We ran DFT (PBEsol) on ScZr4Ru3 (space group P4/mmm) and found that its ρ is 8.13 g/cm3, its energy above the lowest-energy combination of other phases is 69 meV atom⁻¹ and its density of states at the Fermi level is 1.11 per eV per atom. When Ba2Hf2Ge3O12 (space group P212121) (temperature: 300) is calculated with Boltzmann equation in r2SCAN, the BTE-calculated mean phonon thermal conductivity κ_ph at 300 K using the r²SCAN functional is 0.97 W m⁻¹ K⁻¹, the r2SCAN BTE phonon thermal conductivity κ_ph in the direction of poorest heat conduction at 300 K is 0.96 W m⁻¹ K⁻¹, the κ_L anisotropy (max/min) at 300 K from the r²SCAN phonon BTE is 1.02, the mean relative phonon linewidth at 300 K (r2SCAN) is 3.5 % and the relative coherence contribution to the lattice thermal conductivity at 300 K (BTE, r2SCAN) is 55.20 %. We ran DFT (r2SCAN) on AcTe (space group Pm-3m) and found that its ρ is 8.63 g/cm3, its energy above the lowest-energy combination of other phases is 124 meV atom⁻¹, its E_coh is 4.53 eV per atom and its density of states at the Fermi level is 0.41 per eV per atom. We ran DFT (r2SCAN) on corundum-type Mg4Ta2O9 and found that its LTC in the direction of easiest heat flow at 300 K from the phonon Boltzmann equation at the r2SCAN level is 8.45 W m⁻¹ K⁻¹.